First-principles data

(210) AgSbTe surface (Pnma); r²SCAN; surface formation energy: 0.3 J/m^2
zinc-blende BP (F-43m), (111) surface; r²SCAN (remark: may be polar); surface formation energy: 2.7 J/m^2
Li-Mg-In compound LiMgIn (Cmcm), (131)-oriented surface; r²SCAN; surface formation energy: 0.5 J/m^2
V5GaC2 (Immm), (013) surface; r²SCAN; surface formation energy: 2.6 J/m^2
CaMnO3 (Pnma), (210) surface; r2SCAN+U; surface formation energy: 1.6 J/m^2
Nb-Au compound NbAu (P4/nmm), (102)-oriented surface; r²SCAN; surface formation energy: 1.9 J/m^2
Mg2Sn2As3P (C2), (100) surface; r2SCAN+rVV10; surface formation energy: 0.9 J/m^2
DyHfB4 (P6/mmm), (0001) surface; r²SCAN; surface formation energy: 2.9 J/m^2
Mn-Al compound Mn₃Al₄ (Immm), (017)-oriented surface; r²SCAN; surface formation energy: 1.5 J/m^2
(100) Ag₂GeSe₂S surface (Cmc2₁); r2SCAN+rVV10; surface formation energy: 0.2 J/m^2
Hf2Ni2Si3 (Cmcm), (112) surface, no spin; r²SCAN; surface formation energy: 1.6 J/m^2
(10-1) double perovskite La₂MgTiO₆ surface; r²SCAN; surface formation energy: 1.3 J/m^2
(001) MnSbSe₂Cl surface (C2/m); r²SCAN; surface formation energy: 0.2 J/m^2
Sm3GaO6 (Cmc21), (221) surface; r²SCAN (remark: may be polar); surface formation energy: 1.2 J/m^2
Y3AgN (Imma), (101) surface; r²SCAN; surface formation energy: 1.2 J/m^2
Th-Al compound ThAl₂ (Fd-3m), (210)-oriented surface; r²SCAN; surface formation energy: 1.4 J/m^2
Pb₂ZrS₄ (lead zirconium sulfide) (Pbam), (110)-oriented surface; r²SCAN; surface formation energy: 0.2 J/m^2
Ca2BiF (P4/nmm), (211) surface; r2SCAN+rVV10; surface formation energy: 0.7 J/m^2
Ca₂TmNbO₆ (calcium thulium niobium oxide) (Imm2), (101)-oriented surface; r²SCAN (remark: perhaps lowered by a distortion); surface formation energy: 0.9 J/m^2
Mg₃Ga₂S₆ (magnesium gallium sulfide) (R3), (01-12)-oriented surface; r²SCAN; surface formation energy: 0.6 J/m^2
Hg₂BeTe₃ (mercury beryllium telluride) (Cc), (010)-oriented surface; r2SCAN+rVV10; surface formation energy: 0.3 J/m^2
Ba₂VS₄ (barium vanadium sulfide) (P2₁/m), (101)-oriented surface; r2SCAN+rVV10; surface formation energy: 0.5 J/m^2
MnFeCo2 (Fm-3m), (331) surface; r²SCAN; surface formation energy: 2.8 J/m^2
Zr-Ru compound Zr₃Ru (Cmcm), (130)-oriented surface; r²SCAN; surface formation energy: 1.7 J/m^2
Nb₃P (niobium phosphide) (I-4), (310)-oriented surface; r²SCAN; surface formation energy: 2.3 J/m^2
(100) pyrite-type NiP₂ surface, non-spin-polarized; r²SCAN; surface formation energy: 1.1 J/m^2
MgBe₂Te₃ (magnesium beryllium telluride) (Cc), (33-1)-oriented surface; r2SCAN+rVV10; surface formation energy: 0.5 J/m^2
BiRhTe (bismuth rhodium telluride) (Pca2₁), (010)-oriented surface; r2SCAN+rVV10; surface formation energy: 0.9 J/m^2
La2ZnMnO6 (R-3), (11-20) surface; r²SCAN; surface formation energy: 1.2 J/m^2
BaCuO₂ (barium copper oxide) (Cmcm), (001)-oriented surface; r²SCAN; surface formation energy: 0.8 J/m^2
TlPaO₃ (thallium protactinium oxide) (Pm-3m), (100)-oriented surface; r²SCAN (remark: may be polar); surface formation energy: 1.3 J/m^2
Ti₄NbGe₃ (titanium niobium germanide) (I4/mcm), (112)-oriented surface; r²SCAN; surface formation energy: 2.0 J/m^2